| formula | symmetry | system | theory | total energy per atom referenced to zero strain [meV per atom] | axial stress under uniaxial loading (tensile positive) [GPa] |
|---|---|---|---|---|---|
| HfTi₂C₃ | No. 12 | [100] axis strained uniaxially by +1% | GGA-PBE | 1.183 | 4.017 |
| zinc-blende CdS | F-43m | +1.5% uniaxial strain along [001] | r²SCAN | 0.422 | 0.412 |